Computed values

| Crystal | Space group | Case | Theory | Electronic DOS in a window of about ±0.4 eV centered on the Fermi energy [states/eV per atom] |
|---|---|---|---|---|
| Th$_4$AsP$_3$ | Im-3m, No. 229 | Si at the As position (SiAs), 1 in 4 | PBEsol | 0.686 |